Calculated properties

Q: What does WC give for AsCoPdSb (Pmm2) (+2.4% biaxial (001) strain at constant perpendicular cell length) (remark: doubtful: the k-mesh, or the interpolation on it, may be too coarse)?
A: The N(E) within ~0.2 eV of E<sub>F</sub> is 0.661 states/eV per atom.

Task: estimate the PBE result for Fe6GeSi (P4/mmm) (-2% biaxial strain in the (001) plane).
Answer: N(E) within ~0.2 eV of E<sub>F</sub> 0.744 states/eV per atom, spin polarization near the Fermi level -61.91 %, maximum local spin moment 2.174 μ_B, strain energy E<sub>s</sub> 5.871 meV per atom and mean in-plane stress (negative in compression) -4.280 GPa

Task: estimate the LDA (VWN) result for TiMoS3Se (P3m1) (-1.5% uniaxial strain along [11-20]).
Answer: N(E) within ~0.2 eV of E<sub>F</sub> 0.237 states/eV per atom

Q: What does LDA give for C<sub>2</sub>GeSi<sub>2</sub> (R3m)?
A: The N(E) within ~0.2 eV of E<sub>F</sub> is 0.242 states/eV per atom.

Q: What does SCAN give for AlNb<sub>6</sub>Sb (Pm-3) (under uniaxial strain of +1.5% in the [111] direction)?
A: The N(E) within ~0.2 eV of E<sub>F</sub> is 1.293 states/eV per atom.

Task: estimate the r2SCAN result for AuCu<sub>3</sub>In<sub>2</sub> (P-6m2).
Answer: N(E) within ~0.2 eV of E<sub>F</sub> 0.198 states/eV per atom

Task: estimate the optB88-vdW result for AgAl3 (Pm-3m).
Answer: N(E) within ~0.2 eV of E<sub>F</sub> 0.346 states/eV per atom and Fermi velocity averaged over the Fermi surface 13.33 10⁵ m/s

Task: estimate the WC result for CoFe<sub>7</sub> (Im-3m).
Answer: N(E) within ~0.2 eV of E<sub>F</sub> 0.798 states/eV per atom, spin polarization near the Fermi level 28.93 % and maximum local spin moment 2.459 μ_B